Calculated properties

wurtzite GeSi in P63mc was studied in r2SCAN+rVV10, where its density equals 3.95 g/cm³, its energy above competing phases equals 27 meV/atom and its cohesive energy equals 4.41 eV/atom.